transition-state theory on optB88-vdW//r2SCAN+rVV10 predicts that the reaction Ru(EtCp)2 → C14H17Ru* + H* (by C-H scission; Ru(EtCp)2 = bis(ethylcyclopentadienyl)ruthenium) at a full inhibitor layer of ethanol (bound by EtOH → C2H5O* + ½ H2; 5.7 per nm²), less one molecule per cell, on pristine Ru(0001) (10 Pa gas pressure, 1.57 nm² cell) (remark: not checked against measurements; an unconfirmed saddle; the inhibitors move aside, over an unknown barrier; with estimated vibrations) has a Arrhenius activation energy of the reaction from the adsorbed state (250 °C) of 0.85 eV, a log10 of the rate constant of the reaction from the adsorbed state in s⁻¹ (250 °C) of 4.7, a log10 of the reverse rate constant in s⁻¹ (250 °C) of 9.8 and a log10 of the reaction probability per collision (250 °C) of -6.2.
transition-state theory on r2SCAN+rVV10 predicts that the reaction Ru(tmm)(CO)3 → C7H5O3Ru* + H* (by C-H scission; Ru(tmm)(CO)3 = tricarbonyl(trimethylenemethane)ruthenium) at a full inhibitor layer of butanethiol (bound by BuSH → C4H9S* + ½ H2; 6.1 per nm²) on pristine Co(0001) (10 Pa gas pressure, 1.47 nm² cell) (remark: not checked against measurements; from a constrained structure, not a true saddle; the inhibitors move aside, over an unknown barrier; the top may be a constrained point on the way into the layer; with estimated vibrations) has a Arrhenius activation energy of the reaction from the adsorbed state (250 °C) of 6.40 eV, a log10 of the prefactor of the reaction from the adsorbed state in s⁻¹ (250 °C) of 12.5, a log10 of the rate constant of the reaction from the adsorbed state in s⁻¹ (250 °C) of -49.2 and a log10 of the reaction probability per collision (250 °C) of -64.8.
transition-state theory on rev-vdW-DF2//r2SCAN+rVV10 gives the reaction N-H* + SiMe3(OMe) → N-SiMe3* + MeOH (SiMe3(OMe) = methoxytrimethylsilane) on NH2/NH-terminated amorphous Si3N4 (4.3 NH2/nm², 4.3 NH/nm²) (10 Pa gas pressure, 1.16 nm² cell) (remark: this method missed its lab check on sticking probabilities; a higher saddle may lie on the way; its edge-sharing tetrahedra may be unusually reactive; one patch of a glass that a learned potential made; the slab has a lower form) a Arrhenius activation energy of the reaction from the adsorbed state (250 °C) of 1.25 eV, a log10 of the rate constant of the reaction from the adsorbed state in s⁻¹ (250 °C) of -1.7, a log10 of the reverse rate constant in s⁻¹ (250 °C) of 4.3 and a log10 of the reaction probability per collision (250 °C) of -14.1.
transition-state theory on rev-vdW-DF2//r2SCAN+rVV10 gives the reaction [C4H9S]* + MoCl5 → Cl* + [C4H9S]MoCl4 at a full inhibitor layer of butanethiol (bound by BuSH → C4H9S* + H*; 0.8 per nm²) on amorphous HfO2 with no terminating surface groups (10 Pa gas pressure, 1.19 nm² cell) (remark: not checked against measurements; one patch of a glass that a learned potential made; with estimated vibrations) a Arrhenius activation energy of the reaction from the adsorbed state (400 °C) of 1.18 eV, a log10 of the rate constant of the reaction from the adsorbed state in s⁻¹ (400 °C) of 4.4, a log10 of the reverse rate constant in s⁻¹ (400 °C) of 7.6, a Arrhenius activation energy of desorption of the gaseous product (400 °C) of 0.86 eV, a log10 of the rate constant of desorption of the gaseous product in s⁻¹ (400 °C) of 12.2 and a log10 of the reaction probability per collision (400 °C) of 0.0.